Simulation summary

Task: estimate the DFT-PBE result for Cd2HgZnSe4 in Cm (-1% biaxial strain in the (001) plane).
Answer: strain energy 1.041 meV per atom and mean in-plane stress σ∥ (positive = tensile) -0.600 GPa

Q: What does hybrid DFT (HSE06) give for hexagonal Sc2GaAlO6 in P-6m2, No. 187 (under biaxial strain of -2.4% in the (0001) plane)?
A: The calculated bandgap is 5.14 eV.

Q: What does DFT-PBEsol give for orthorhombic WMo in Cmmm, No. 65?
A: The volume per atom is 15.5 Å3/atom.

Q: What does r2SCAN+D3(BJ) give for ZrSn2S6 in C2/m (-2.25% biaxial strain in the (001) plane)?
A: The me* is 0.70 m₀.

Task: estimate the DFT (LDA) result for Ga2TeSe in P-6m2.
Answer: volume per atom 26.6 Å3/atom

Task: estimate the PET-MAD-S 1.6 (machine-learned potential) result for Sn2GeSTe2 in P3m1.
Answer: volume per atom 29.0 Å3/atom

Task: estimate the HSEsol result for monoclinic SiGe in Pm, No. 6.
Answer: calculated min. direct gap 1.060 eV

Task: estimate the MACE-MPA-0 (machine-learned potential) result for tetragonal Ba3ZrPb2O9 in P4/mmm, No. 123.
Answer: lowest q = 0 optical phonon frequency ν_opt (minus sign if imaginary) 48.31 cm-1

Q: What does GW (G0W0@PBE) give for cubic CsPbCl3 in Pm-3m (-1.6% biaxial strain in the (111) plane)?
A: The calculated bandgap is 3.09 eV.

Task: estimate the GLLB-SC result for monoclinic HfZrSe4 in P2_1/m, No. 11 (uniaxially strained by -3% along [100], zero transverse strain).
Answer: me* 0.37 m₀

Task: estimate the RPBE result for trigonal TiPbCSn in P3m1, No. 156 (external pressure of 4 GPa).
Answer: electronic density of states near the Fermi level (within about 0.2 eV) 0.687 states/eV per atom, electron spin polarization in an energy window around EF -10.59 % and highest spin moment of any atom 0.606 Bohr magnetons

Task: estimate the MACE-MPA-0 (machine-learned potential) result for monoclinic W3Pd2Si4 in C2/m, No. 12 (remark: without LO-TO splitting).
Answer: top zone-centre optical mode 319 cm-1